{"compound": "AuRh₃Ta₄", "space_group": "I4/mmm", "method": "rev-vdW-DF2", "remark": "doubtful: it includes the strain energy of another functional's geometry", "mixing enthalpy with respect to P4/mmm TaRh and P4/mmm TaAu [meV/atom]": 3.820}